First-principles data

| Crystal | Space group | System | Method | Remark | Result |
|---|---|---|---|---|---|
| BiNbO4 | P-1 | Pb on Bi's site, site 2i at 0.27 0.12 0.63 | r2SCAN with HSE06 band edges | - | (−/+) CTL above the VBM 0.96 eV; (−/+) CTL below the CBM 2.89 eV |
| AgInSSe | Cc | (110)-oriented surface, Ag termination above Se, from the bulk band edges | HSE06 | - | valence band maximum below the vacuum level 5.86 eV |
| magnesium cobalt sulfide | Fd-3m | (110)-oriented surface, MgCoS2 termination above S, from the bulk band edges | r2SCAN | - | valence band maximum below the vacuum level 5.66 eV |
| GeInS3 | P-31m | V_Ge, in the growth that favours it most | r2SCAN+rVV10 with HSE06 band edges | further charges may be stable | defect formation energy E^f for a mid-gap Fermi level 2.03 eV |
| Nb0.75V0.25Pt2 | Immm | random solid solution | r2SCAN | - | atomic volume 15.5 Å^3/atom |
| Ag2F8Zn3 | C2/m | V_F, site 8j at 0.1 0.22 0.19, in the growth that favours it most | r2SCAN with HSE06 band edges | - | formation energy at the VBM for charge state +1 -0.50 eV; formation energy at the VBM for charge state 0 2.19 eV; formation energy at the VBM for charge state -1 4.56 eV |
| Hf2MgPt2 | P4/mbm | (100)-oriented surface, a half layer of Mg termination above Pt | r2SCAN | - | outward displacement of the outermost Mg atoms relative to the slab centre -0.23 Å |
| Cu2In2Se3S | C2 | Cu vacancy | DD-RSH-CAM | - | acceptor ionization energy (−/0) 0.04 eV; (−/0) CTL below the CBM 1.20 eV |
| In3Ru | P42/mnm | (100)-oriented surface, 2 In termination above RuIn2 and, on the other side, RuIn2 termination above RuIn2 | r2SCAN | - | surface energy averaged over both terminations 1.31 J/m²; half the trace of the mean surface stress tensor (tensile positive) 1.1 N/m |
| MgTe | F-43m | interstitial H | r2SCAN+rVV10 with HSE06 band edges | - | (−/+) CTL above the VBM 1.46 eV; (−/+) CTL below the CBM 1.87 eV |
| AgBa2O6Te | I4/m | (001)-oriented surface, a half layer of Ba termination above O | r2SCAN | - | sphere-integrated magnetisation of the outermost silver atoms 0.00 μB |
| MnO24P6Ti4 | R-3 | (01-12)-oriented surface, P termination above 2 O, from the bulk band edges | r2SCAN+U | - | valence band maximum below the vacuum level 9.53 eV |